Calculated properties

| Formula | Symmetry | Case | Method | Result |
|---|---|---|---|---|
| Ca₂RhCuGa | #44 | pressure: 1.5 GPa | r2SCAN+SOC | DOS within ~0.2 eV of EF 0.474 states/eV per atom |
| TiZrSeTe3 | P3m1 | - | DFT (LDA) | V/N 25.6 A^3/atom |
| SrSn2 | P-3m1 | - | vdW-DF2 | min. optical phonon freq. at Γ (imag. as negative) 85.22 cm⁻¹ |
| NaYO2 | P63/mmc | +1% uniaxial strain along [11-20] | r2SCAN+SOC | E_strain 0.894 meV atom⁻¹; stress along the uniaxial loading direction (positive for tension) 2.036 GPa |
| As₂SSe₂ | #166 | (0001)-plane biaxial strain: -2.25% | r2SCAN+D3(BJ) | E_strain 10.66 meV atom⁻¹; average in-plane stress (tensile positive) -3.518 GPa |
| Rb₂PdF₅ | #123 | pressure: 5 GPa | DFT (PBEsol) | min. optical phonon freq. at Γ (imag. as negative) 71.80 cm⁻¹ |
| SiSe₂ | #43 | - | SCAN | calculated minimum vertical band gap 2.654 eV |
| BaSrCu₂Zn₂ | #164 | - | DFT (PBEsol) | min. optical phonon freq. at Γ (imag. as negative) 62.09 cm⁻¹; e-ph resistivity at 300 K (I ∥ ab) 14.98 uOhm cm; phonon-induced electrical resistivity in the c direction at 300 K 34.80 uOhm cm; electron-phonon interaction constant lambda 0.337; mean free path le of conduction electrons at 300 K 9.398 nm |
| BaCuSn | #129 | - | WC | DOS within ~0.2 eV of EF 0.640 states/eV per atom |
| Ti₂Mo₂C₃ | #12 | in the unit cell of Ti₂Cr₂C₃ | optB86b-vdW | calculated bandgap 0.00 eV |
| In₄AlAsP₄ | #160 | - | hybrid DFT (HSE06) | calculated bandgap 1.28 eV |
| Ti₂Bi | #139 | - | PET-MAD-S 1.6 (machine-learned potential) | V/N 20.6 A^3/atom |